Calculations on strontium monogermanide (SrGe) (Cmcm) with r²SCAN yield a N_4d(EF) of Sr in states/(eV·Sr atom) of 0.41, a N_4s(EF) of Ge in states/(eV·Ge atom) of 0.026 and a N_4p(EF) of Ge in states/(eV·Ge atom) of 0.25.
With r²SCAN, we obtain for LaPd4Al (Cmmm) an avg. Bader charge (La) of 1.64 e, an avg. Bader charge (Pd) of -0.83 e and an avg. Bader charge (Al) of 1.69 e.